Computed values

According to PBE+D3(BJ), Sn4S2TeSe5 (Pm) has a density of states N(E) averaged over approximately EF ± 0.4 eV of 0.165 states/eV per atom and a mixing energy relative to Sn2SSe3 and Sn2STe3 in the P2/m structure of 11.14 meV atom⁻¹.
At the DFT-PBE level, a (10-10) slab of PtFe intermetallic (R-3m) (film thickness 5.5 Å) shows a work function Φ of 4.8 eV.
According to r2SCAN+rVV10, Bi substituting for Mg (site 1 of 2) in Mg3H4O5 (P-3m1) (1 in 12) has a net magnetic moment of the simulation cell (spin only) of 1 Bohr magnetons and a maximum local spin moment of 0.435 Bohr magnetons.
At the DFT-PBEsol level, a (100) slab of tungsten phosphide (WP2) (C2/m) (film thickness 11.1 Å) shows a work function Φ of 4.7 eV.
According to MACE-MPA-0 (machine-learned potential), Pd3RuPt2Si3 (Amm2) has a Debye temperature from elastic constants of 306.6 K.
At the HSEsol level, Tl2Ga2Se2TeS (Fmm2) (remark: doubtful: it includes the strain energy of another functional's geometry) shows a mixing energy relative to TlGaSeTe and TlGaSeS in the Fmmm structure of 8.656 meV atom⁻¹.
According to DFT (LDA), indium gallium nitride (In3GaN4) (Cm) has a V/N of 14 Å³ per atom.
According to DFT-r2SCAN, a neutral Co antisite on the Fe site in CoFe intermetallic (P21/m) (32-atom supercell) has a density of states N(E) averaged over approximately EF ± 0.4 eV of 0.582 states/eV per atom, a degree of spin polarisation around EF of -55.72 %, a net magnetic moment of the simulation cell (spin only) of 74.25 Bohr magnetons and a maximum local spin moment of 2.927 Bohr magnetons.